{"compound": "polar tetragonal (P4mm) PbTiO3(001) slab between the (001) faces of two short-circuited platinum electrodes", "system": "9 cation planes thick, ending in TiO2, fcc Pt strained to fit the film, abrupt single-domain model", "method": "r2SCAN+rVV10", "remark": "not checked against measurements", "second in-plane principal strain ε2 of the electrode lattice-matched to the film (tension positive) [%]": -1.4, "max. principal electrode strain for lattice matching to the film (tensile > 0) [%]": -1.4}
{"compound": "short-circuited NbN(111)/wz-Zn0.67Mg0.33O(0001)/NbN(111) heterostructure with each electrode terminated by its Nb plane", "system": "8 cation planes thick, ordered alloy with zigzag chains of the rarer cation, rock-salt NbN strained to fit the film, single domain", "method": "r2SCAN+rVV10", "remark": "not checked against measurements", "second in-plane principal strain ε2 of the electrode lattice-matched to the film (tension positive) [%]": 4.0, "max. principal electrode strain for lattice matching to the film (tensile > 0) [%]": 4.0}
{"compound": "short-circuited SrIrO3/BaTiO3/SrIrO3 (001) capacitor with a tetragonal P4mm film and SrO-terminated electrodes", "system": "17 cation planes thick, ending in TiO2, cubic perovskite SrIrO3 strained to fit the film, abrupt single-domain model", "method": "r2SCAN+rVV10", "remark": "not checked against measurements", "second in-plane principal strain ε2 of the electrode lattice-matched to the film (tension positive) [%]": 0.1, "max. principal electrode strain for lattice matching to the film (tensile > 0) [%]": 0.1}
{"compound": "RuAl(001)/BaTiO3(001)/RuAl(001) capacitor (P4mm film, Ru-terminated electrodes) under short-circuit boundary conditions", "system": "17 cation planes thick, ending in TiO2, CsCl-type RuAl strained to fit the film, abrupt single-domain model", "method": "r2SCAN+rVV10", "remark": "not checked against measurements", "second in-plane principal strain ε2 of the electrode lattice-matched to the film (tension positive) [%]": -5.9, "max. principal electrode strain for lattice matching to the film (tensile > 0) [%]": -5.9}
{"compound": "a shorted capacitor of wurtzite Al0.67Sc0.33N (0001) between Ti-ended TiN(111) electrodes", "system": "8 cation planes thick, ordered alloy with zigzag chains of the rarer cation, at -2% biaxial strain, rock-salt TiN strained to fit the film, abrupt single-domain model", "method": "r2SCAN+rVV10", "remark": "not checked against measurements", "second in-plane principal strain ε2 of the electrode lattice-matched to the film (tension positive) [%]": -7.5, "max. principal electrode strain for lattice matching to the film (tensile > 0) [%]": -7.0}
{"compound": "TiN/o-Hf0.5Zr0.5O2/TiN stack in short circuit ((001)-oriented Pca2_1 film, Ti-terminated (111) electrodes)", "system": "8 cation planes thick, ordered alloy, at -1% biaxial strain, rock-salt TiN strained to fit the film, abrupt single-domain model, polarization counted from cubic fluorite", "method": "r2SCAN+rVV10", "remark": "not checked against measurements", "second in-plane principal strain ε2 of the electrode lattice-matched to the film (tension positive) [%]": 0.2, "max. principal electrode strain for lattice matching to the film (tensile > 0) [%]": 0.4}
{"compound": "slab of Pca2_1 Hf0.5Zr0.5O2(111) in contact on both sides with the (111) surface of short-circuited platinum electrodes", "system": "4 cation planes thick, ordered alloy, fcc Pt strained to fit the film, abrupt single-domain model, polarization counted from cubic fluorite", "method": "r2SCAN+rVV10", "remark": "not checked against measurements", "second in-plane principal strain ε2 of the electrode lattice-matched to the film (tension positive) [%]": -3.1, "max. principal electrode strain for lattice matching to the film (tensile > 0) [%]": -0.5}
{"compound": "slab of Pca2_1 HfO2(111) in contact on both sides with the (111) surface of short-circuited platinum electrodes", "system": "6 cation planes thick, fcc Pt strained to fit the film, abrupt single-domain model, polarization counted from cubic fluorite", "method": "r2SCAN+rVV10", "remark": "not checked against measurements", "second in-plane principal strain ε2 of the electrode lattice-matched to the film (tension positive) [%]": -3.5, "max. principal electrode strain for lattice matching to the film (tensile > 0) [%]": -0.9}
{"compound": "shorted Mo(110)/t-HfO2(100) (P42/nmc)/Mo(110) capacitor", "system": "8 cation planes thick, clamped to the polar phase's lattice, pseudocubic indices, fourfold axis in the plane along the polar phase's long axis, bcc Mo strained to fit the film, abrupt single-domain model", "method": "r2SCAN+rVV10", "remark": "not checked against measurements", "second in-plane principal strain ε2 of the electrode lattice-matched to the film (tension positive) [%]": 0.3, "max. principal electrode strain for lattice matching to the film (tensile > 0) [%]": 2.1}
{"compound": "shorted MIM capacitor with a monoclinic (P21/c) ZrO2(001) dielectric and Ru(0001) electrodes", "system": "8 cation planes thick, clamped to the polar phase's lattice, twofold axis a along the polar phase's long axis, hcp Ru strained to fit the film, abrupt single-domain model", "method": "r2SCAN+rVV10", "remark": "not checked against measurements", "second in-plane principal strain ε2 of the electrode lattice-matched to the film (tension positive) [%]": -5.5, "max. principal electrode strain for lattice matching to the film (tensile > 0) [%]": 3.2}
{"compound": "MoN/o-Hf0.5Zr0.5O2/MoN stack in short circuit ((111)-oriented Pca2_1 film, N-terminated (0001) electrodes)", "system": "6 cation planes thick, ordered alloy, NiAs-type MoN strained to fit the film, abrupt single-domain model, polarization counted from cubic fluorite", "method": "r2SCAN+rVV10", "remark": "not checked against measurements", "second in-plane principal strain ε2 of the electrode lattice-matched to the film (tension positive) [%]": -5.4, "max. principal electrode strain for lattice matching to the film (tensile > 0) [%]": -2.9}
{"compound": "polar tetragonal (P4mm) PbTiO3(001) slab between the (001) faces of two short-circuited rhodium electrodes", "system": "17 cation planes thick, ending in PbO, fcc Rh strained to fit the film, abrupt single-domain model", "method": "r2SCAN+rVV10", "remark": "not checked against measurements", "second in-plane principal strain ε2 of the electrode lattice-matched to the film (tension positive) [%]": 2.2, "max. principal electrode strain for lattice matching to the film (tensile > 0) [%]": 2.2}
{"compound": "TiB2/o-Hf0.5Zr0.5O2/TiB2 stack in short circuit ((001)-oriented Pca2_1 film, Ti-terminated (0001) electrodes)", "system": "8 cation planes thick, ordered alloy, AlB2-type TiB2 strained to fit the film, abrupt single-domain model, polarization counted from cubic fluorite", "method": "r2SCAN+rVV10", "remark": "not checked against measurements", "second in-plane principal strain ε2 of the electrode lattice-matched to the film (tension positive) [%]": -0.1, "max. principal electrode strain for lattice matching to the film (tensile > 0) [%]": 0.2}
{"compound": "short-circuited NbN(111)/wz-AlN(0001)/NbN(111) heterostructure with each electrode terminated by its Nb plane", "system": "8 cation planes thick, rock-salt NbN strained to fit the film, abrupt single-domain model", "method": "r2SCAN+rVV10", "remark": "not checked against measurements", "second in-plane principal strain ε2 of the electrode lattice-matched to the film (tension positive) [%]": -0.4, "max. principal electrode strain for lattice matching to the film (tensile > 0) [%]": -0.4}
{"compound": "shorted FeCAP made of (001)-oriented Pca21 HfO2 and Au(111) electrodes", "system": "8 cation planes thick, fcc Au strained to fit the film, abrupt single-domain model, polarization counted from cubic fluorite", "method": "r2SCAN+rVV10", "remark": "not checked against measurements", "second in-plane principal strain ε2 of the electrode lattice-matched to the film (tension positive) [%]": 3.4, "max. principal electrode strain for lattice matching to the film (tensile > 0) [%]": 3.7}
{"compound": "NiAl(001)/PbTiO3(001)/NiAl(001) capacitor (P4mm film, Ni-terminated electrodes) under short-circuit boundary conditions", "system": "17 cation planes thick, ending in TiO2, CsCl-type NiAl strained to fit the film, abrupt single-domain model", "method": "r2SCAN+rVV10", "remark": "not checked against measurements", "second in-plane principal strain ε2 of the electrode lattice-matched to the film (tension positive) [%]": -4.0, "max. principal electrode strain for lattice matching to the film (tensile > 0) [%]": -4.0}
{"compound": "polar tetragonal (P4mm) KNbO3(001) slab between the (001) faces of two short-circuited rhodium electrodes", "system": "17 cation planes thick, ending in KO, fcc Rh strained to fit the film, abrupt single-domain model", "method": "r2SCAN+rVV10", "remark": "not checked against measurements", "second in-plane principal strain ε2 of the electrode lattice-matched to the film (tension positive) [%]": 4.6, "max. principal electrode strain for lattice matching to the film (tensile > 0) [%]": 4.6}
{"compound": "shorted FeCAP made of (001)-oriented Pca21 ZrO2 and Nb(110) electrodes", "system": "8 cation planes thick, bcc Nb strained to fit the film, abrupt single-domain model, polarization counted from cubic fluorite", "method": "r2SCAN+rVV10", "remark": "not checked against measurements", "second in-plane principal strain ε2 of the electrode lattice-matched to the film (tension positive) [%]": -3.6, "max. principal electrode strain for lattice matching to the film (tensile > 0) [%]": -1.8}
{"compound": "shorted FeCAP made of (001)-oriented Pca21 Hf0.5Zr0.5O2 and W(110) electrodes", "system": "8 cation planes thick, ordered alloy, at +2% biaxial strain, bcc W strained to fit the film, abrupt single-domain model, polarization counted from cubic fluorite", "method": "r2SCAN+rVV10", "remark": "not checked against measurements", "second in-plane principal strain ε2 of the electrode lattice-matched to the film (tension positive) [%]": 2.3, "max. principal electrode strain for lattice matching to the film (tensile > 0) [%]": 4.2}
{"compound": "shorted FeCAP made of (111)-oriented Pca21 HfO2 and Ru(0001) electrodes", "system": "4 cation planes thick, hcp Ru strained to fit the film, abrupt single-domain model, polarization counted from cubic fluorite", "method": "r2SCAN+rVV10", "remark": "not checked against measurements", "second in-plane principal strain ε2 of the electrode lattice-matched to the film (tension positive) [%]": -0.5, "max. principal electrode strain for lattice matching to the film (tensile > 0) [%]": 2.1}
{"compound": "short-circuited TaN(111)/wz-Al0.67Sc0.33N(0001)/TaN(111) heterostructure with each electrode terminated by its N plane", "system": "8 cation planes thick, ordered alloy with zigzag chains of the rarer cation, rock-salt TaN strained to fit the film, abrupt single-domain model", "method": "r2SCAN+rVV10", "remark": "not checked against measurements", "second in-plane principal strain ε2 of the electrode lattice-matched to the film (tension positive) [%]": 4.9, "max. principal electrode strain for lattice matching to the film (tensile > 0) [%]": 5.4}
{"compound": "ZrN/o-Hf0.5Zr0.5O2/ZrN stack in short circuit ((001)-oriented Pca2_1 film, Zr-terminated (111) electrodes)", "system": "8 cation planes thick, ordered alloy, rock-salt ZrN strained to fit the film, abrupt single-domain model, polarization counted from cubic fluorite", "method": "r2SCAN+rVV10", "remark": "not checked against measurements", "second in-plane principal strain ε2 of the electrode lattice-matched to the film (tension positive) [%]": -6.7, "max. principal electrode strain for lattice matching to the film (tensile > 0) [%]": -6.4}
{"compound": "metal-ferroelectric-metal stack of (111)-oriented Pca2_1 HfO2 and N-terminated VN(111) at zero bias", "system": "6 cation planes thick, rock-salt VN strained to fit the film, abrupt single-domain model, polarization counted from cubic fluorite", "method": "r2SCAN+rVV10", "remark": "not checked against measurements", "second in-plane principal strain ε2 of the electrode lattice-matched to the film (tension positive) [%]": -7.3, "max. principal electrode strain for lattice matching to the film (tensile > 0) [%]": -4.9}
{"compound": "a shorted capacitor of polar (Pca21) Hf0.5Zr0.5O2 (001) between Cu(001) electrodes", "system": "8 cation planes thick, ordered alloy, fcc Cu strained to fit the film, abrupt single-domain model, polarization counted from cubic fluorite", "method": "r2SCAN+rVV10", "remark": "not checked against measurements", "second in-plane principal strain ε2 of the electrode lattice-matched to the film (tension positive) [%]": -0.2, "max. principal electrode strain for lattice matching to the film (tensile > 0) [%]": 3.9}
{"compound": "a shorted capacitor of tetragonal (P4mm) KNbO3 (001) between VN(001) electrodes", "system": "17 cation planes thick, ending in NbO2, rock-salt VN strained to fit the film, abrupt single-domain model", "method": "r2SCAN+rVV10", "remark": "not checked against measurements", "second in-plane principal strain ε2 of the electrode lattice-matched to the film (tension positive) [%]": -3.1, "max. principal electrode strain for lattice matching to the film (tensile > 0) [%]": -3.1}
{"compound": "polar tetragonal (P4mm) PbZr0.5Ti0.5O3(001) slab between the (001) faces of two short-circuited aluminum electrodes", "system": "17 cation planes thick, ending in (Zr,Ti)O2, ordered alloy, fcc Al strained to fit the film, abrupt single-domain model", "method": "r2SCAN+rVV10", "remark": "not checked against measurements", "second in-plane principal strain ε2 of the electrode lattice-matched to the film (tension positive) [%]": 0.1, "max. principal electrode strain for lattice matching to the film (tensile > 0) [%]": 0.1}
{"compound": "short-circuited Ru/wz-GaN/Ru heterostructure with all layers (0001)-oriented", "system": "8 cation planes thick, hcp Ru strained to fit the film, abrupt single-domain model", "method": "r2SCAN+rVV10", "remark": "not checked against measurements", "second in-plane principal strain ε2 of the electrode lattice-matched to the film (tension positive) [%]": 2.1, "max. principal electrode strain for lattice matching to the film (tensile > 0) [%]": 2.1}
{"compound": "short-circuited capacitor of tetragonal P4mm BaTiO3(001) with O-terminated RuO2(110) electrodes", "system": "11 cation planes thick, ending in TiO2, rutile RuO2 strained to fit the film, abrupt single-domain model", "method": "r2SCAN+rVV10", "remark": "not checked against measurements", "second in-plane principal strain ε2 of the electrode lattice-matched to the film (tension positive) [%]": -0.9, "max. principal electrode strain for lattice matching to the film (tensile > 0) [%]": 0.7}
{"compound": "short-circuited IrAl(001)/wz-Al0.67Sc0.33N(0001)/IrAl(001) heterostructure with each electrode terminated by its Ir plane", "system": "8 cation planes thick, ordered alloy with zigzag chains of the rarer cation, CsCl-type IrAl strained to fit the film, abrupt single-domain model", "method": "r2SCAN+rVV10", "remark": "not checked against measurements", "second in-plane principal strain ε2 of the electrode lattice-matched to the film (tension positive) [%]": -5.7, "max. principal electrode strain for lattice matching to the film (tensile > 0) [%]": -1.6}
{"compound": "short-circuited Ru/wz-AlN/Ru heterostructure with all layers (0001)-oriented", "system": "12 cation planes thick, hcp Ru strained to fit the film, abrupt single-domain model", "method": "r2SCAN+rVV10", "remark": "not checked against measurements", "second in-plane principal strain ε2 of the electrode lattice-matched to the film (tension positive) [%]": -0.5, "max. principal electrode strain for lattice matching to the film (tensile > 0) [%]": -0.5}
{"compound": "a shorted capacitor of polar (Pca21) Hf0.5Zr0.5O2 (111) between V-ended VN(111) electrodes", "system": "6 cation planes thick, ordered alloy, rock-salt VN strained to fit the film, abrupt single-domain model, polarization counted from cubic fluorite", "method": "r2SCAN+rVV10", "remark": "not checked against measurements", "second in-plane principal strain ε2 of the electrode lattice-matched to the film (tension positive) [%]": -6.9, "max. principal electrode strain for lattice matching to the film (tensile > 0) [%]": -4.4}
{"compound": "a shorted capacitor of tetragonal (P4mm) KNbO3 (001) between Ag(001) electrodes", "system": "17 cation planes thick, ending in KO, fcc Ag strained to fit the film, abrupt single-domain model", "method": "r2SCAN+rVV10", "remark": "not checked against measurements", "second in-plane principal strain ε2 of the electrode lattice-matched to the film (tension positive) [%]": -2.8, "max. principal electrode strain for lattice matching to the film (tensile > 0) [%]": -2.8}